DFT results

strontianite (strontium carbonate), at a temperature of 600 K | r²SCAN | percentage contribution of tunneling to thermal conductivity: 17
ammoniated mercury (Hg(NH2)Cl) (space group No. 51), at a temperature of 300 K | r2SCAN+rVV10 | percentage contribution of tunneling to thermal conductivity: 8
Mn4P6N12S (space group I-43m), at 600 K | r²SCAN | percentage contribution of tunneling to thermal conductivity: 5